Computed values

- an isolated pair of neutral Ru and Tl atoms, lowest electronic state found: scalar-relativistic r2SCAN highest occupied orbital energy (0.9 Å apart) -5.56 eV, highest occupied orbital energy (1 Å apart) -5.75 eV, highest occupied orbital energy (1.1 Å apart) -5.51 eV, highest occupied orbital energy (1.2 Å apart) -5.01 eV, highest occupied orbital energy (1.3 Å apart) -4.65 eV, highest occupied orbital energy (1.4 Å apart) -4.41 eV
- V_O near the m-HfO2(001)/a-SiO2 interface, distance from interface 2 into m-HfO2: 3.5 Å, site bonded to 3 hafnium atoms: DFT-HSE06 (remark: one site in one model; the defect moves or rebonds away from this site; a nearby site is lower; a lower state of another sort isn't counted; this method missed its lab check; includes rebonding) vertical level above valence band of monoclinic HfO2 (charge +2 to +1) 4.88 eV, vertical level above valence band of monoclinic HfO2 (charge +1 to +2) 2.16 eV, mass-weighted displacement ΔQ between the charge states (+2/+1) 11.8 amu^½ Å
- electron-attachment-induced cleavage of vapor-phase SiHF2Br into neutral SiHF2 and the atomic bromine anion: PBE0-D3(BJ)//ωB97X-D3(BJ) (remark: not checked against measurements) thermochemical threshold energy at 0 K 0.88 eV
- amorphous gallium zinc oxide with an atomic Ga:Zn ratio of 1:1, O atom (bonded to 2 Ga and 1 Zn; 3.01 Å from the defect) at interstitial H (charge -1; as H on metal; nearest metals Zn at 1.7 Å, Zn at 1.8 Å, Ga at 2.5 Å, Zn at 3.1 Å and Ga at 3.3 Å): HSE06 on r2SCAN geometries (remark: such values missed their lab check; a learned potential made the glass; usually not the lowest form at this charge) quadrupole coupling C_Q of ¹⁷O 6.00 MHz
- amorphous Ga-Zn oxide (Ga:Zn = 5:1), O atom (bonded to 2 Ga and 1 Zn at 1.82 to 2.05 Å) (the lower in coupling of 2 such), defect-free, quenched sample 2: r2SCAN with semicore states (remark: such values missed their lab check; a learned potential made the glass) quadrupole coupling C_Q of ¹⁷O 5.52 MHz
- dissociation of adsorbed CH3NCH into adsorbed CH3NC and H on the Co/Si-terminated CoSi(100) surface: rev-vdW-DF2 (remark: not checked against measurements) reaction energy (each species adsorbed separately) 0.31 eV
- α-Si3N4, iron in an interstitial position, Δμi = 0 for all elements, relative to the elemental phases: rev-vdW-DF2 with HSE06 band edges (remark: a lower state may be missing; not checked against measurements) formation energy with Fermi level in mid gap 3.42 eV, most stable charge with Fermi level in mid gap 1 e
- C2H2 on the 2×1 reconstructed Si(100) surface terminated by one H per dimer atom, molecular adsorption, coverage 0.85 nm⁻²: r2SCAN+rVV10 (remark: at best metastable, as a reacted form is lower in r2SCAN+rVV10) shortest nonbonded distance from adsorbate C to surface H 2.98 Å, largest change in C-H bond length on adsorption 0.001 Å, largest change in C-C bond length on adsorption 0.000 Å
- Si-Ge bond oxidation in an aqueous medium with HO2⁻ as the oxidant (SiGe represented by a SiH(GeH3)2-GeH3 cluster), with 3 extra water molecules treated explicitly, 1 mol L⁻¹ etchant, oxidation via a multistep mechanism: r2SCAN-D4/SMD//B3LYP-D4 (remark: this method missed its lab check; ωB97M-V's barriers for Ge and SiGe are far above those from measured etch rates) Gibbs energy barrier at 25 °C (largest rise from the reactants or any minimum reached first) 35.0 kJ/mol, log10 of the Eyring rate per bond in s⁻¹ (25 °C, 1 mol/L of etchant) 6.7
- the reaction CH2C(CH)OH* → CH2C(CH)O* + H* on Ru(0001): harmonic transition-state theory on RPBE//rev-vdW-DF2 log10 of the forward rate constant in s⁻¹ (200 °C) 6.2, log10 of the forward rate constant in s⁻¹ (300 °C) 7.4, log10 of the forward rate constant in s⁻¹ (400 °C) 8.2, log10 of the backward rate constant in s⁻¹ (300 °C, per site at unit coverages) 5.4
- Pd2Si (#189), freestanding 0.32 nm (11-20) film, 5-atomic-layer slab with inequivalent surfaces, Pd termination on top, cleaved 0.44 Å above the next Pd layer, current in the [1-100] direction at 300 K: DFT-r2SCAN (remark: not checked against measurements) ballistic conductance per width 1.86 G₀/nm, ballistic conductance per cross-sectional area 0.445 ×10¹⁵ S/m², ratio to the bulk's ballistic conductance per area 1.27, ratio to the bulk's conductivity (at the same constant relaxation time) 0.681
- conversion of Al(N(CH3)2)3* and ScI3* into Al(N(CH3)2)3I* and ScI2* on aluminum/scandium-terminated Al3Sc(111): harmonic transition-state theory on RPBE//rev-vdW-DF2 log10 of the forward rate constant in s⁻¹ (200 °C, per site at unit coverages) -3.1, log10 of the forward rate constant in s⁻¹ (300 °C, per site at unit coverages) -0.7, log10 of the forward rate constant in s⁻¹ (400 °C, per site at unit coverages) 1.0, log10 of the backward rate constant in s⁻¹ (300 °C, per site at unit coverages) 13.1